First-principles data

Q: What does r2SCAN+rVV10 give for tetragonal (P42/nmc) Hf0.5Zr0.5O2 with La on 12.5% of the cation sites and compensating vacancies on 3.12% of the O sites (clamped to the polar phase's (001) plane at -2% biaxial strain, in its own lowest orientation, one quasi-random Hf14Zr14La4O62 cell) (remark: the tetragonal cell is distorted, and is tetragonal only on average)?
A: The effective coordination number (ECN) of O is 3.3 and the average bond length l_av of O is 2.149 Å.

Task: estimate the ωB97M-V/SMD//B3LYP-D4 result for the aqueous cleavage of the In-O bond of In(OH)2(H2O)-OGa(OH)2(H2O) (a cluster model of an oxide of In, Ga, Zn or Sn, such as IGZO or ITO) by HCl (route starting with metal binding of the new group, in 1 M pre-associated etchant with 3 extra explicit solvent waters) (remark: this method missed its lab check; the change with temperature is unreliable; the metal has fewer neighbors than in many solids, so may react far more easily than its film; the metal may hold too few waters; ωB97M-V's barriers on metals are below measured ones; forms with a further bridge, which can be much lower, were left out).
Answer: activation free energy at 80 °C (largest rise from the reactants or any earlier minimum) 39.7 kJ/mol and log10 of the pseudo-first-order Eyring rate constant per bond in s⁻¹ at 80 °C and 1 mol/L preassociated etchant 7.0

Q: What does r2SCAN on HSE06 geometries give for H(i)-O(i) in beta-trisilicon tetranitride [P63/m] (charge 0, spin 1/2, about C1 symmetry, nucleus: O with 1 H at 0.97 Å, part of the defect and with the most spin) (remark: this charge is never the stable one)?
A: The e²qQ/h for ¹⁷O is 10.3 MHz and the spin density integrated over the atom's Voronoi cell is 0.561 electrons.

Task: estimate the DD-PBE0 result for H interstitial in amorphous In-Ga-O (In:Ga = 2:1) (180-atom supercell, sample 2, E_F at the CBM, referenced to ½H2) (remark: a learned potential made the glass; the activation energy is too high, to judge by measurements).
Answer: formation energy of the most stable site plus percolation barrier for migration, charge +1 0.45 eV

Q: What does ωB97M(2) with measured sublimation enthalpies give for the reaction MoF6(g) + 2 NH3(g) → Mo(s) + N2(g) + 6 HF(g) (remark: the same calculation in ωB97M-V missed its lab check)?
A: The ΔH_r at 298 K is 0.81 eV.

Task: estimate the r2SCAN+rVV10 result for the reaction Ru(acac)2(CO)2 → Ru(acac)2(CO)* + CO (Ru(acac)2(CO)2 = bis(acetylacetonato)dicarbonylruthenium) at a full inhibitor layer of acetic acid (bound by AcOH + OH* → C2H3O2* + H2O; 3.4 per nm²) on amorphous SiO2 with 4.1 OH/nm² (1.45 nm² supercell) (remark: an unconfirmed saddle; one patch of a glass that a learned potential made; the slab has a lower form).
Answer: Bader charge of the reacting O atom at the transition state -1.67 e, Bader charge of the reacting Ru atom at the transition state 1.38 e and Bader charge of the reacting C atom at the transition state 1.19 e

Q: What does RPBE ΔSCF on r2SCAN+rVV10 geometries give for an N atom (bonded to 2 H and C, and to Ru of the surface) of intact adsorbed MeNH2 on bare Ru(0001) (coverage 0.99 per nm²) (remark: its lab check passed, but had no case like this)?
A: The N 1s binding energy (referenced to the Fermi level, calibrated to one measured line) is 399.83 eV.

Q: What does DFT-PBEsol give for the solute Cd on the (100) surface of nickel (Ni) [Fm-3m] (stepped (9 -1 1) surface without reconstruction, 11.0 Å terraces, steps parallel to [011], one step-edge Ni replaced by Cd every 7.3 Å along the step)?
A: The height relative to the unrelaxed step edge is 0.39 Å, the Δx from the unrelaxed step edge (+x towards the lower terrace) is 0.10 Å and the d_min(Cd-Ni) is 2.57 Å.

Q: What does r2SCAN ΔSCF on r2SCAN+rVV10 geometries give for a C atom (in C5H5; bonded to H and 2 C, and to Co of the surface; one of 5 alike) of reacted MgCp2 (split into C5H5Mg (on Co) and C5H5 (on Co)) on pristine Co(0001) (adsorbed at an areal density of 1.19/nm²) (remark: its lab check passed, but had no case like this; other products may be lower)?
A: The C 1s binding energy (referenced to the Fermi level, calibrated to one measured line) is 283.95 eV.

Task: estimate the RPBE result for S at the Σ7 symmetric tilt GB with (321) boundary plane and [-111] rotation axis in fcc Cu (Γ = 1/0.96 atoms/nm²) (remark: only its sign in r2SCAN was checked against measurements).
Answer: effect of solute on work of separation, per solute atom, Rice-Wang (positive = cohesion-enhancing, negative = embrittling), without solute rearrangement to other surface sites -1.26 eV

Task: estimate the LDA + Kubo-Greenwood on PBEsol geometries result for randomly placed interstitial C atoms in ruthenium monoaluminide (RuAl) [Pm-3m] (c = 11.8/100 per lattice site, no phonons, direction-averaged) (remark: not checked against measurements).
Answer: residual electrical resistivity 83.4 μΩ cm and concentration-normalised residual resistivity of the defects 7.1 μΩ cm per % of sites

Q: What does ωB97X-D3(BJ) give for gaseous Cr(acac)3⁻ (quintet, anion of: tris(acetylacetonato)chromium) (remark: a ground state's spin is unsure)?
A: The shortest center-to-ligand Cr-O distance is 2.042 Å, the largest Cr–O separation between centre and ligand is 2.383 Å, the minimum O-Cr-O angle is 81 ° and the largest oxygen–chromium–oxygen bond angle is 179 °.